Computed values

formula & theory & remark & static dielectric constant \\
\hline
glassy SiAlBaON (25.3 at.% Si, 10.1 at.% Al, 4.8 at.% Ba, 38.3 at.% O and 21.5 at.% N) & r²SCAN & a learned potential made the glass & 9.06 \\
glassy silicon aluminum titanium oxide (Al/(Si+Al+Ti) = 0.25, Ti/(Si+Al+Ti) = 0.08) & r²SCAN & a learned potential made the glass & 4.82 \\
glassy SiYON (22.7 at.% Si, 14.5 at.% Y, 54 at.% O and 8.8 at.% N) & r²SCAN & a learned potential made the glass & 10.9 \\
glassy SiBON (32.9 at.% Si, 4.9 at.% B, 40.4 at.% O and 21.8 at.% N) & r²SCAN & a learned potential made the glass & 4.93 \\